Within r2SCAN+D3(BJ)-ATM, Sb substituting for Te (site 1 of 5) in Cd5ZnSeTe5 (Cm) (1 in 15) is found to have a calculated maximum bandgap in the neighbourhood of the Fermi energy of 0.803 eV and a calculated energy gap between occupied and unoccupied states of 0.000 eV. Zn2GaNO2 (Cmc2_1, orthorhombic) was studied in DFT-PBEsol, where its bulk modulus equals 154 GPa. Within SOGGA11, Bi substituting for Mo in epsilon-molybdenum trioxide (site fraction 1/8) (remark: doubtful: it includes the strain energy of another functional's geometry) is found to have a substitutional energy of 7.6 eV. Within MACE-MPA-0 (machine-learned potential), ScHfZnIn (P4mm, tetragonal) is found to have an elastic constant C44 of 65.49 GPa, a Poisson's ratio (Hill) of 0.289, a polycrystalline longitudinal elastic wave velocity v_l of 4.107 km s⁻¹, an aggregate shear-wave velocity V_S of 2.236 km s⁻¹ and a Debye temperature from elastic constants of 272.8 K. Within AM05, the (100) ordered PbS0.8Se0.2 surface (I4/m, tetragonal) (9.4 Å slab) is found to have an E_vac − E_CBM of 3.4 eV. Within DFT-r2SCAN, a neutral Li interstitial in In3GaAl4N8 (P3m1) (48-atom cell) (remark: doubtful) is found to have a total magnetic moment per cell of 0.125 μ_B and a maximum atom-resolved spin moment of 0.009 μ_B. A (100) slab of HfNbAg (thickness ≈ 8 Å, Li substituted for the outermost Ag) was studied in DFT-HSE06, where its WF equals 3.3 eV. Within r2SCAN0, Bi2STeCl2 (P3m1, trigonal) is found to have a calculated maximum bandgap in the neighbourhood of the Fermi energy of 2.328 eV and a calculated energy gap between occupied and unoccupied states of 2.328 eV. Within DFT-HSE06, a neutral As antisite on the Ni site (site 1 of 2) in Zr2TiPd2Ni2As4 (P1, triclinic) (33-atom supercell) is found to have a calculated energy gap between occupied and unoccupied states of 0.000 eV. Within DFT-PBEsol, Cd substituting for Cu in RbCuTe3 (C2/c, monoclinic) (site fraction 1/6) is found to have a density of states N(E) averaged over approximately E_F ± 0.4 eV of 0.375 states/eV per atom. A neutral vacant I site in matlockite-type BaFI (P4/nmm, tetragonal) (24-atom supercell) was studied in DFT-r2SCAN, where its calculated maximum bandgap in the neighbourhood of the Fermi energy equals 3.397 eV and its calculated energy gap between occupied and unoccupied states equals 0.660 eV. Sr substituting for Ba in Ba4O3 (P-43m, cubic) (site fraction 1/16) was studied in DFT (LDA), where its calculated maximum bandgap in the neighbourhood of the Fermi energy equals 0.729 eV and its calculated energy gap between occupied and unoccupied states equals 0.121 eV. Within WC, Re substituting for Sr (8-fold site) in SrHfO3 (Cmcm) (1 in 8) (remark: doubtful: it includes the strain energy of another functional's geometry) is found to have a substitutional energy of 10.1 eV. Within DFT-r2SCAN, the (010) Mo2N3 surface (Cm, monoclinic) (8.5 Å slab) is found to have a mean nearest-neighbour distance of 1.983 Å, a slab thickness d between the centres of the outermost atoms of 7.144 Å and a minimum distance between any two atoms of 1.880 Å. Within DFT-PBEsol, Hf substituting for Ti (site 2 of 3) in Ti3VO6 (Pm) (1 in 9) is found to have an a-axis lattice constant of 4.998 Å, a unit-cell parameter b of 2.955 Å, a cell length c of 7.381 Å, an average distance from the impurity site to the 6 nearest atoms of 2.103 Å and a volume change per atom of 2.731 %. the (110) SrCa2Au surface (P4mm, tetragonal) (10.6 Å slab) was studied in DFT-HSE06, where its calculated VBM–CBM gap equals 0.0 eV. Within rVV10, As substituting for Se (2-fold site) in PtTeSe4 (C2/m, monoclinic) (site fraction 1/24) is found to have a substitutional energy of 0.1 eV. Within DFT-HSE06, the (100) ordered SrSe0.8Te0.2 surface (I4/m, tetragonal) (19.9 Å slab) is found to have a surface energy per unit area of 0.5 J/m². A neutral vacant Zr site (site 1 of 2) in ordered Hf0.25Zr0.75N (P-6m2, hexagonal) (32-atom cell, μ_i = μ_i(pure element)) was studied in PET-OMat-S (machine-learned potential), where its defect formation energy equals 4.1 eV. The (111) surface of Ni6Zn2N (Fm-3m) (8.3 Å film) was studied in DFT-HSE06, where its density of states N(E) averaged over approximately E_F ± 0.2 eV equals 0.340 states/eV per atom. the (100) BaCuCrAs2 surface (I-4m2, tetragonal) (4.1 Å slab) was studied in DFT-HSE06 (remark: doubtful), where its E_vac − E_CBM equals 4.1 eV. W substituting for Ta (next to 12 Co and 4 Ta) in TiTa3Co8 (P-4m2, tetragonal) (site fraction 1/6) was studied in PBEsol+DMFT, where its largest long-lived d-shell local moment in the paramagnetic state equals 0.314 μ_B and its maximum equal-time d-shell moment equals 1.616 μ_B. U3RuRh2Sn3 (P-6, hexagonal) was studied in DFT-r2SCAN, where its formation enthalpy equals -0.6 eV per atom. Within PBEsol+DMFT, Pb substituting for Ta in TaMn2Ge (P4/mmm, tetragonal) (site fraction 1/8) is found to have a largest long-lived d-shell local moment in the paramagnetic state of 0.700 μ_B and a maximum equal-time d-shell moment of 1.999 μ_B. Within r2SCAN+D3(BJ), a sheet of Hf3TiS8 (R-3m) (3 layers) is found to have a cleavage energy E_cl of 0.4 J/m². Within DFT-r2SCAN, a neutral Mg antisite on the Pd site (site 4 of 4) in MgTi2Pd9 (P4/mmm, tetragonal) (48-atom supercell) is found to have a density of states N(E) averaged over approximately E_F ± 0.4 eV of 0.444 states/eV per atom. H substituting for O (4-fold site) in Sr2PbO4-type cadmium stannate (site fraction 1/16) was studied in SevenNet-0+D3(BJ) (machine-learned potential), where its substitutional energy equals 3.4 eV. The (100) surface of NbSi2C3 (Imm2) (9.4 Å film) was studied in DFT-r2SCAN, where its WF equals 4.1 eV. Within WC, LaZn2As2 (P-3m1, trigonal) is found to have a density of states N(E) averaged over approximately E_F ± 0.2 eV of 0.386 states/eV per atom. Within rVV10, an atomically thin sheet of MoVS4 (Cm, monoclinic) (2-layer-thick film) is found to have a WF of 6.2 eV. Within DFT-r2SCAN, a neutral O vacancy (3-fold site) in Hf2ZrTiO8 (P-42m) (24-atom cell, from the pure elements) (remark: doubtful) is found to have a defect formation energy of 6.4 eV. Within PET-OMat-S (machine-learned potential), the (11-20) PtNiAl3 surface (P3m1, trigonal) (8.2 Å slab) is found to have a surface energy per unit area of 1.4 J/m².